r²SCAN+rVV10 run on AuCu3-type LaBi3 finished: shortest La–Bi distance = 3.52 Å
DFT (r2SCAN) run on Ti5VGa6 (No. 71) finished: shortest Ti–Ga distance = 2.74 Å, shortest Ti–V distance = 2.74 Å, nearest-neighbour Ga–Ga distance = 2.76 Å, nearest-neighbour Ti–Ti distance = 2.77 Å
DFT (r2SCAN) run on Mg2IrAu (No. 225) finished: shortest Mg–Au distance = 2.74 Å, shortest Mg–Ir distance = 2.74 Å
DFT (r2SCAN) run on Rb2SrPbF6 (No. 225) finished: shortest Sr–F distance = 2.36 Å, shortest Pb–F distance = 2.40 Å, shortest Rb–F distance = 3.37 Å
DFT (r2SCAN) run on V5Mo2Al2 (No. 2) finished: shortest V–Al distance = 2.60 Å, nearest-neighbour Mo–Mo distance = 2.62 Å, nearest-neighbour V–V distance = 2.62 Å
DFT (r2SCAN) run on LaMnRuP2 (No. 119) finished: shortest Mn–P distance = 2.34 Å, shortest Ru–P distance = 2.34 Å, shortest La–P distance = 3.19 Å
DFT (r2SCAN) run on Mg3AgZn (No. 63) finished: shortest Mg–Ag distance = 2.81 Å, shortest Mg–Zn distance = 2.83 Å
r²SCAN+rVV10 run on BaBiAs (P21/m) finished: nearest-neighbour As–As distance = 2.55 Å, nearest-neighbour Bi–Bi distance = 3.04 Å, shortest Ba–As distance = 3.44 Å
r²SCAN+U+rVV10 run on KNpVCl6 (No. 163) finished: shortest V–Cl distance = 2.50 Å, shortest Np–Cl distance = 2.74 Å, shortest K–Cl distance = 3.07 Å
DFT (r2SCAN) run on NbFe4Ir (F-43m) finished: nearest-neighbour Fe–Fe distance = 2.39 Å, shortest Fe–Ir distance = 2.81 Å, shortest Nb–Fe distance = 2.81 Å
DFT (r2SCAN) run on Sr4Mg3In (No. 123) finished: shortest Sr–In distance = 3.52 Å, shortest Sr–Mg distance = 3.62 Å
DFT (r2SCAN) run on Rb3Ca2CdF9 (No. 164) finished: shortest Cd–F distance = 2.21 Å, shortest Ca–F distance = 2.22 Å, shortest Rb–F distance = 3.11 Å
DFT (r2SCAN) run on V5WMo6 (No. 71) finished: shortest V–Mo distance = 2.64 Å, shortest W–Mo distance = 2.68 Å
DFT (r2SCAN) run on SrGe (strontium monogermanide) (No. 62) finished: nearest-neighbour Ge–Ge distance = 2.62 Å, shortest Sr–Ge distance = 3.27 Å
DFT (r2SCAN) run on Mg2ZrS4 (No. 63) finished: shortest Mg–S distance = 2.47 Å, shortest Zr–S distance = 2.57 Å
r²SCAN+U run on Sr2CoTaO6 (No. 12) finished: shortest Co–O distance = 1.92 Å, shortest Ta–O distance = 1.97 Å, shortest Sr–O distance = 2.73 Å
DFT (r2SCAN) run on Rb2Li2ZrS4 (No. 12) finished: shortest Li–S distance = 2.36 Å, shortest Zr–S distance = 2.58 Å, shortest Rb–S distance = 3.37 Å
DFT (r2SCAN) run on Ti4WAl3 (No. 123) finished: shortest Ti–Al distance = 2.73 Å, shortest Ti–W distance = 2.73 Å
DFT (r2SCAN) run on Fe5Al3B2 (No. 127) finished: shortest Fe–B distance = 2.04 Å, shortest Al–B distance = 2.43 Å, shortest Fe–Al distance = 2.44 Å
r²SCAN+rVV10 run on C10H15Cl (No. 2) finished: shortest C–H distance = 1.09 Å, shortest C–Cl distance = 1.83 Å
r²SCAN+rVV10 run on C2H8N10 (No. 14) finished: shortest H–N distance = 1.01 Å, nearest-neighbour N–N distance = 1.32 Å, shortest C–N distance = 1.33 Å
DFT (r2SCAN) run on Sc2NiPt (No. 38) finished: shortest Ni–Pt distance = 2.64 Å, shortest Sc–Ni distance = 2.66 Å, shortest Sc–Pt distance = 2.70 Å
DFT (r2SCAN) run on Co2IrPt (R-3m) finished: shortest Co–Ir distance = 2.60 Å, shortest Co–Pt distance = 2.65 Å
DFT (r2SCAN) run on YMoGe (No. 62) finished: nearest-neighbour Mo–Mo distance = 2.62 Å, shortest Mo–Ge distance = 2.68 Å, shortest Y–Ge distance = 2.90 Å
DFT (r2SCAN) run on Rh4Pt4Sb (No. 139) finished: nearest-neighbour Rh–Rh distance = 2.74 Å, shortest Rh–Sb distance = 2.75 Å, shortest Rh–Pt distance = 2.76 Å
DFT (r2SCAN) run on K5ScO4 (No. 59) finished: shortest Sc–O distance = 2.01 Å, shortest K–O distance = 2.65 Å
DFT (r2SCAN) run on Mg3PdAg2 (No. 164) finished: shortest Mg–Ag distance = 2.75 Å, shortest Mg–Pd distance = 2.77 Å
DFT (r2SCAN) run on PdSnS (No. 198) finished: shortest Pd–S distance = 2.51 Å, shortest Sn–S distance = 2.53 Å
DFT (r2SCAN) run on Sc4V2Zn3C3 (No. 15) finished: shortest V–C distance = 1.97 Å, shortest Sc–C distance = 2.30 Å, nearest-neighbour Zn–Zn distance = 2.46 Å
r²SCAN+rVV10 run on La4As2PSe (No. 10) finished: shortest La–As distance = 3.03 Å, shortest La–P distance = 3.03 Å, shortest La–Se distance = 3.09 Å
r²SCAN+rVV10 run on Ba2CaYSe4 (No. 10) finished: shortest Y–Se distance = 2.92 Å, shortest Ca–Se distance = 2.97 Å, shortest Ba–Se distance = 3.22 Å
DFT (r2SCAN) run on Mg3Rh3Zn2B (No. 189) finished: shortest Rh–B distance = 2.23 Å, shortest Mg–B distance = 2.61 Å, shortest Mg–Zn distance = 2.63 Å